Computed values

crystal	case	method	remark	result
Si-substituted anatase TiO2 (3 Si on Ti sites per 8 formula units)	one special quasirandom structure, stress-free, space group P2, axes of the ideal anatase cell ordered a ≤ b	r²SCAN+rVV10	not checked against measurements; includes local shifts around the defects	mean polar displacement of Ti along a 0.000 Å; mean polar displacement of Ti along b 0.000 Å; mean polar displacement of Ti along c 0.000 Å; ionic polarization from formal charges 0.1 μC/cm²
La-doped anatase TiO2 with 2 La substituting for Ti and 1 oxygen vacancy per 24 formula units	most stable arrangement identified, unstressed, Pmm2 (No. 25), ideal anatase frame with a ≤ b	PBEsol	not checked against measurements; the anatase cell is partly reconstructed; an anion lies between two sites, so this means little; includes local shifts around the defects	mean polar displacement of Ti along a 0.000 Å; mean polar displacement of Ti along b 0.000 Å; mean polar displacement of Ti along c 0.023 Å